Computed values

Crystal	Symmetry	Method	Remark	Result
trigonal PbZnSeTe	P3m1	BLYP	-	hole effective mass (harmonic mean over directions) 0.334 mₑ
cubic TiMo3CN3	Pm-3m	SevenNet-l3i5 (machine-learned potential)	-	min. optical phonon freq. at Γ (imag. as negative) -216.7 cm^-1
tetragonal MnGaGe	P4/nmm	HSE06	without LO-TO splitting	ω_max(Γ) 241 cm^-1
tetragonal Cs2KOI	P4/mmm	r2SCAN	doubtful: the cell and its end members may not have kept one structure	energy of mixing ΔE_mix (reference states: K3OI and Cs3OI, both in space group Pm-3m) 17.25 meV atom⁻¹